Calculated properties

Q: What does r2SCAN with HSE06 band edges give for Zr2Pd on ZnO(0001) (remark: this method failed its lab check)?
A: The n-type SBH is -0.42 eV and the p-type SBH is 2.92 eV.

Task: estimate the r2SCAN with hybrid band edges result for amorphous Y0.8Al0.2O1.5 on Si3Ge (remark: a learned potential made the glass; this method failed its lab check).
Answer: electron injection barrier 2.164 eV and hole injection barrier 3.016 eV

Task: estimate the r2SCAN with hybrid band edges result for a-Ga₀.₉Sn₀.₁O₁.₅₅ on top of 4H-SiC (remark: a learned potential made the glass; this method failed a lab check: barrier for electrons).
Answer: electron injection barrier -1.322 eV

Q: What does r2SCAN+rVV10 give for P4/nmm LaOF(100) on monolayer WSe2 (remark: this method missed its lab check)?
A: The film's out-of-plane static permittivity is 15.0.